{"formula": "orthorhombic Sr2IrPtSn4", "sg": "Amm2", "xc": "BEEF-vdW", "mean atomic volume [Å3/atom]": 25.7}
{"formula": "trigonal SrAu2AgAl2", "sg": "P-3m1", "xc": "PBEsol", "mean atomic volume [Å3/atom]": 20.7}
{"formula": "tetragonal Y4InGa3Al8", "sg": "I4/mmm", "xc": "PBEsol", "mean atomic volume [Å3/atom]": 19.1}
{"formula": "tetragonal ordered Ta0.8Nb0.2Mo", "sg": "P4/mmm", "xc": "MACE-MPA-0 (machine-learned potential)", "mean atomic volume [Å3/atom]": 16.9}